DFT results

r²SCAN run on GaP (gallium phosphide) (F-43m), in tension along [110], other stresses relaxed finished: lateral strain in the [001] direction at 15% elongation = -6.8 %, lateral strain in the [001] direction at 17.5% elongation = -8.1 %, lateral strain in the [001] direction at 20% elongation = -9.3 %, lateral strain in the [001] direction at 22.5% elongation = -10.6 %, lateral strain in the [001] direction at 25% elongation = -12.4 %, lateral strain in the [001] direction at 27.5% elongation = -14.2 %
r2SCAN+rVV10//rev-vdW-DF2 run on *CH2NH2 → *CH2 + *NH2 on the Si-terminated (10-12) facet of NbSi2 (remark: the same calculation in rev-vdW-DF2 missed its lab check) finished: reaction barrier measured from the adsorbed reactant = 1.32 eV
r²SCAN run on O in an interstitial site at the Al3Sc(111)–Ru(0001) coincidence boundary, one solute atom per 0.87 nm², matched at 3:13 surface cells, rotated by 16.1°, Ru strained by 2.7% and 2.7% (remark: not checked against measurements; an idealized interface, with no sites tried inside the Ru; the conductor would break within itself first) finished: free-surface segregation energy from an interstitial site in bulk Al3Sc (negative if bound) (solute on the Ru fracture surface) = -0.16 eV
r²SCAN run on H interstitial in amorphous In-Ga-Zn-O (In:Ga:Zn = 5:1:3), charge +1, as a hydroxyl whose O is bonded to In at 2.18 Å, Zn at 2.20 Å, In at 2.25 Å, with the next O 2.0 Å from H (remark: a learned potential made the glass; this method's wavenumbers just missed their lab check) finished: ω(O-H), harmonic stretch = 3478 1/cm, O–H bond distance = 0.978 angstrom, Bader charge of H = 0.58 e
HSE06 ΔSCF run on monoclinic HfO2(001) on amorphous SiO2, O atom (bonded to 1 Si at 1.63 Å and 1 Hf at 1.97 Å with an angle of 137°; bonded to the added Hf; 2.4 Å into the amorphous SiO2 from the interface) at interstitial Hf (charge +2; 1.0 Å into the amorphous SiO2 from the interface) in a stack (remark: atoms' shifts narrowly missed their lab check; one small model of the interface; includes a wider rearrangement of the stack; atoms move off their sites) finished: O 1s core-level shift relative to the same atom in the defect-free structure = -0.56 eV
HISS run on monoclinic HfO2 (P2_1/c), Re_Hf center, net spin 0 μB at charge -3 and 1 μB at charge -4, in a metastable form at charge -3 (remark: one charge is never the lowest (negative U); a lower electronic state was found; such values missed their lab check) finished: vertical transition energy for radiative electron capture, initial charge state -3 = 0.50 eV, E_opt (vertical), electron photoionization to the conduction band from charge -4 = 2.64 eV
B2GP-PLYP-D3(BJ)//ωB97X-D3(BJ) run on the gas-phase dissociative electron attachment e⁻ + AlHMeCl → AlMeCl + H⁻ (remark: not checked against measurements) finished: thermochemical reaction threshold ΔE(0 K) = 2.98 eV
rev-vdW-DF2 run on clean Si(111)-2×2 with adatoms, band of the rock of BH3 bonded to Si (2 modes per cell) at the reacting site after the step B2H6(g) → BH3* + BH3(g) (at an adatom and the nearest rest atom (bare Si and bare Si)), 1.5 nm² cell (remark: the product may have lower forms) finished: harmonic vibrational frequency (intensity-weighted average) = 581 1/cm